Computed values

According to transition-state theory on optB88-vdW//r2SCAN+rVV10, the reaction [C4H9S]* + MoO2Cl2 → Cl* + [C4H9S]MoO2Cl at a full inhibitor layer of butanethiol (bound by BuSH → C4H9S* + ½ H2; 6.1 per nm²), less one molecule per cell, on bare Cu(111) (1.48 nm² cell, gas at 10 Pa) (remark: not checked against measurements; from a constrained structure, not a true saddle; the top may be a constrained point on the way into the layer; with estimated vibrations) has a Arrhenius activation energy of the reaction from the adsorbed state (400 °C) of 0.40 eV.

At the transition-state theory on rev-vdW-DF2//r2SCAN+rVV10 level, the reaction AlMe2(OiPr) → AlC4H10O* + CH3* (AlMe2(OiPr) = isopropoxodimethylaluminium) at a full inhibitor layer of aniline (bound by aniline → C6H6N* + ½ H2; 2.7 per nm²), less one molecule per cell, on clean W(110) (1.48 nm² cell, gas at 10 Pa) (remark: not checked against measurements; with estimated vibrations) shows a Arrhenius activation energy of the reaction from the adsorbed state (250 °C) of 0.11 eV, a log10 of the rate constant of the reaction from the adsorbed state in s⁻¹ (250 °C) of 12.0, a log10 of the reverse rate constant in s⁻¹ (250 °C) of 9.4 and a log10 of the forward rate per site in s⁻¹, ignoring the reverse reaction (250 °C) of 4.3.

According to transition-state theory on optB88-vdW//r2SCAN+rVV10, the reaction Mo(PhEt)(PhEt·H)* + H2 → MoH(PhEt)* + PhEt·H2 on β-Si3N4(0001) with 6.0 OH and 6.0 NH per nm², carrying the product of O-H* + Mo(PhEt)2 → O-Mo(PhEt)(PhEt·H)* (1.50 nm² cell, gas at 10 Pa) (remark: not checked against measurements; a higher saddle may lie on the way; a lower path may exist; the reference surface relaxed to a lower form; the slab has a lower form; the surface rearranged as it relaxed; with estimated vibrations) has a Arrhenius activation energy of the reaction from the adsorbed state (250 °C) of 1.00 eV, a log10 of the rate constant of the reaction from the adsorbed state in s⁻¹ (250 °C) of 1.4, a log10 of the reverse rate constant in s⁻¹ (250 °C) of 10.5 and a log10 of the reaction probability per collision (250 °C) of -11.2.

According to transition-state theory on rev-vdW-DF2//r2SCAN+rVV10, the reaction Hf(NMe2)4 → Hf(NMe2)3* + NMe2* (Hf(NMe2)4 = tetrakis(dimethylamido)hafnium) on amorphous HfO2 with 6.7 F per nm² (1.19 nm² cell, gas at 10 Pa) (remark: this method missed its lab check on sticking probabilities; a lower path may exist; one patch of a glass that a learned potential made; the saddle may be that of another motion; the slab has a lower form) has a Arrhenius activation energy of the reaction from the adsorbed state (250 °C) of 1.13 eV, a log10 of the rate constant of the reaction from the adsorbed state in s⁻¹ (250 °C) of 4.5, a log10 of the reverse rate constant in s⁻¹ (250 °C) of 1.5 and a log10 of the forward rate per site in s⁻¹, ignoring the reverse reaction (250 °C) of 3.9.

According to transition-state theory on r2SCAN+rVV10, the reaction Ru(acac)3 → C15H20O6Ru* + H* (by C-H scission; Ru(acac)3 = tris(acetylacetonato)ruthenium) at a full inhibitor layer of acetic acid (bound by AcOH → C2H3O2* + ½ H2; 7.6 per nm²), less one molecule per cell, on clean Ru(0001) (1.57 nm² cell, gas at 10 Pa) (remark: not checked against measurements; with estimated vibrations) has a Arrhenius activation energy of the reaction from the adsorbed state (250 °C) of 1.08 eV, a log10 of the prefactor of the reaction from the adsorbed state in s⁻¹ (250 °C) of 9.0, a log10 of the rate constant of the reaction from the adsorbed state in s⁻¹ (250 °C) of -1.4, a log10 of the reverse rate constant in s⁻¹ (250 °C) of 8.0 and a log10 of the reaction probability per collision (250 °C) of -11.2.

According to transition-state theory on rev-vdW-DF2//r2SCAN+rVV10, the reaction Ru(PhEt)(Et-chd·H)* + H2 → Ru(Et-chd·H)(H2)* + PhEt (with the co-reactant's H-H bond parted) on noncrystalline TiO2 having OH at an areal density of 4.1 per nm², plus the surface species produced by O-H* + Ru(PhEt)(Et-chd) → O-Ru(PhEt)(Et-chd·H)* (1.46 nm² cell, gas at 10 Pa) (remark: not checked against measurements; a lower path may exist; an approximate top, which may be no true saddle; one patch of a glass that a learned potential made; the precursor's own reaction is doubtful) has a Arrhenius activation energy of the reaction from the adsorbed state (250 °C) of 1.30 eV, a log10 of the rate constant of the reaction from the adsorbed state in s⁻¹ (250 °C) of -0.7 and a log10 of the reaction probability per collision (250 °C) of -13.3.

At the transition-state theory on r2SCAN+rVV10 level, the reaction [C6H6N]* + TiI4 → I* + [C6H6N]TiI3* at a full inhibitor layer of aniline (bound by aniline → C6H6N* + ½ H2; 4.5 per nm²) on bare TiN(100) (1.78 nm² cell, gas at 10 Pa) (remark: not checked against measurements; a higher saddle may lie on the way; from a constrained structure, not a true saddle; with estimated vibrations) shows a Arrhenius activation energy of the reaction from the adsorbed state (400 °C) of 2.14 eV, a log10 of the prefactor of the reaction from the adsorbed state in s⁻¹ (400 °C) of 12.3, a log10 of the rate constant of the reaction from the adsorbed state in s⁻¹ (400 °C) of -3.7 and a log10 of the forward rate per site in s⁻¹, ignoring the reverse reaction (400 °C) of -14.3.

According to transition-state theory on optB88-vdW//r2SCAN+rVV10, the reaction CCTBA → Co2(CO)5(C6H10)* + CO (CCTBA = dicobalt hexacarbonyl tert-butylacetylene) at a full inhibitor layer of (dimethylamino)trimethylsilane (bound by SiMe3(NMe2) + H* → SiC3H9* + C2H7N; 2.8 per nm²), less one molecule per cell, on amorphous SiO2 with 4.1 OH per nm² (1.45 nm² cell, gas at 10 Pa) (remark: not checked against measurements; from a constrained structure, not a true saddle; one patch of a glass that a learned potential made; the slab has a lower form; with estimated vibrations) has a Arrhenius activation energy of the reaction from the adsorbed state (250 °C) of 1.50 eV, a log10 of the rate constant of the reaction from the adsorbed state in s⁻¹ (250 °C) of 0.2, a log10 of the reverse rate constant in s⁻¹ (250 °C) of 11.5 and a log10 of the reaction probability per collision (250 °C) of -8.4.

According to transition-state theory on optB88-vdW//r2SCAN+rVV10, the reaction C4H9S* + H2O → BuSH + OH* at a full inhibitor layer of butanethiol (bound by BuSH + OH* → C4H9S* + H2O; 4.1 per nm²) on amorphous MoO3 with 4.1 OH/nm² (model of the native oxide on Mo) (1.46 nm² cell, gas at 10 Pa) (remark: r2SCAN+rVV10 missed its lab check on layers' densities and losses; an upper limit; from a constrained structure, not a true saddle; one patch of a glass that a learned potential made; with estimated vibrations) has a Arrhenius activation energy of the reaction from the adsorbed state (250 °C) of 1.27 eV, a log10 of the rate constant of the reaction from the adsorbed state in s⁻¹ (250 °C) of 2.3 and a log10 of the reaction probability per collision (250 °C) of -10.1.

At the transition-state theory on r2SCAN+rVV10 level, the reaction Mo(PhEt)2 → C16H19Mo* + H* (by C-H scission, on the surface's metal atoms; Mo(PhEt)2 = bis(ethylbenzene)molybdenum) on bare TaN(100) (cubic, distorted) (1.54 nm² cell, gas at 10 Pa) (remark: this method missed its lab check on sticking probabilities; a higher saddle may lie on the way; a structure isn't fully relaxed; the adsorbed molecule has a nearly broken bond; the ideal slab's distortion is peculiar to this cell) shows a Arrhenius activation energy of the reaction from the adsorbed state (250 °C) of 0.54 eV, a log10 of the prefactor of the reaction from the adsorbed state in s⁻¹ (250 °C) of 13.9 and a log10 of the rate constant of the reaction from the adsorbed state in s⁻¹ (250 °C) of 8.7.

According to transition-state theory on HSE06-D3(BJ)//r2SCAN+rVV10, the reaction Mo(PhEt)2 → Mo(PhEt)* + PhEt (Mo(PhEt)2 = bis(ethylbenzene)molybdenum) on Cl-passivated Si(100)-2×1 with each dimer atom bonded to one Cl (1.18 nm² cell, gas at 10 Pa) (remark: r2SCAN+rVV10 missed its lab check on sticking probabilities; a lower path may exist; an electron probably moves on adsorption; from a constrained structure, not a true saddle; its electronic state is in doubt; with estimated vibrations) has a Arrhenius activation energy of the reaction from the adsorbed state (250 °C) of 2.36 eV and a log10 of the rate constant of the reaction from the adsorbed state in s⁻¹ (250 °C) of -11.6.

At the transition-state theory on r2SCAN+rVV10 level, the reaction CoCp(CO)2 → Co(C5H5)(CO)* + CO* (CoCp(CO)2 = dicarbonyl(cyclopentadienyl)cobalt) at a full inhibitor layer of aniline (bound by aniline → C6H6N* + ½ H2; 2.0 per nm²) on clean Co(0001) (1.47 nm² cell, gas at 10 Pa) (remark: not checked against measurements; from a constrained structure, not a true saddle; the inhibitors move aside, over an unknown barrier; the top may be a constrained point on the way into the layer; with estimated vibrations) shows a Arrhenius activation energy of the reaction from the adsorbed state (250 °C) of 0.37 eV, a log10 of the prefactor of the reaction from the adsorbed state in s⁻¹ (250 °C) of 12.1, a log10 of the rate constant of the reaction from the adsorbed state in s⁻¹ (250 °C) of 8.4, a log10 of the reverse rate constant in s⁻¹ (250 °C) of -7.1 and a log10 of the reaction probability per collision (250 °C) of -2.2.